Computed values

Crystal  Space group  Theory  Remark  Result
Pb3Si3N8  R3  mBJ  -  calculated band gap E_g 0.96 eV
Bi3Te2S  P-3m1  PET-MAD-S 1.6+D3(BJ) (machine-learned potential)  without LO-TO splitting  highest Γ-point phonon frequency 221 1/cm
Ga5NP2As2  R3m  MACE-MPA-0 (machine-learned potential)  -  K_0 75 GPa
NaLaZr2O6  Fm-3m  HSE06@PBE  doubtful  calculated E_g^dir 4.710 eV